First-principles data

| Crystal | Space group | Case | Method | Ionization potential [eV] |
|---|---|---|---|---|
| In5P2As3 | R3m, no. 160 | (11-20) surface, d_slab = 4.2 Å | LDA | 5.36 |